DFT results

formula	symmetry	functional	interband contribution to ε2 at 0.5 eV	interband contribution to ε2 at 0.75 eV	interband contribution to ε2 at 1 eV	interband contribution to ε2 at 1.25 eV	interband contribution to ε2 at 1.5 eV	interband contribution to ε2 at 2 eV
Co4AlSe8 (cobalt aluminum selenide)	F-43m	r2SCAN meta-GGA	30	6.5	8.8	15	16	14